DFT results

We ran PBEsol on r2SCAN+rVV10 geometries on a (001) superlattice of anatase TiO2 and HfO2 (1 and 1 cation planes in turn, stress-free, space group C2, the ideal anatase cell's axes a ≤ b) (remark: not checked against measurements) and found that its mean Z*aa(Hf) is 5.12 e, its ⟨Z*bb⟩ of Hf is 5.12 e, its mean hafnium Born dynamical charge along c is 5.31 e, its mean Z*aa(Ti) is 6.20 e, its ⟨Z*bb⟩ of Ti is 6.20 e and its mean titanium Born dynamical charge along c is 5.14 e.
We ran PBEsol on r2SCAN+rVV10 geometries on a (001) superlattice of rutile TiO2 and HfO2 (1 and 3 cation planes in turn, stress-free, space group Cmmm, the ideal rutile cell's axes a ≤ b) (remark: not checked against measurements) and found that its mean Z*aa(Hf) is 5.54 e, its ⟨Z*bb⟩ of Hf is 5.54 e, its mean hafnium Born dynamical charge along c is 6.53 e, its mean Z*aa(Ti) is 5.86 e, its ⟨Z*bb⟩ of Ti is 5.86 e and its mean titanium Born dynamical charge along c is 6.58 e.
We ran PBEsol on r2SCAN+rVV10 geometries on a (111) superlattice of perovskite SrTiO3 and CaHfO3 (1 and 1 cation planes in turn, stress-free, space group Pc, pseudocubic axes a ≤ b ≤ c) (remark: not checked against measurements) and found that its mean Z*aa(Hf) is 6.27 e, its ⟨Z*bb⟩ of Hf is 6.25 e, its mean hafnium Born dynamical charge along c is 6.25 e, its mean Z*aa(Ti) is 6.33 e, its ⟨Z*bb⟩ of Ti is 6.30 e and its mean titanium Born dynamical charge along c is 6.30 e.
When a perovskite cell of 8 BaTiO₃ units with 4 of its titanium atoms replaced by hafnium (one quasi-random cell, stress-free, space group Cc, pseudocubic axes a ≤ b ≤ c) is calculated with PBEsol on r2SCAN+rVV10 geometries (remark: not checked against measurements), the mean Z*aa(Hf) is 6.26 e, the ⟨Z*bb⟩ of Hf is 6.23 e, the mean hafnium Born dynamical charge along c is 6.23 e, the mean Z*aa(O) is -2.94 e, the ⟨Z*bb⟩ of O is -2.92 e and the mean oxygen Born dynamical charge along c is -2.92 e.